First-principles data

Formula; Space group; System; Functional; Remark; Substitution energy [eV]
TiSiC2; P3m1, no. 156; N substitutional on C (next to 1 Si and 3 Ti), under -1.5% of biaxial strain in the (0001) plane (on the ordered crystal's own axes), 1 in 16; revTPSS; doubtful: it includes the strain energy of another functional's geometry; -2.33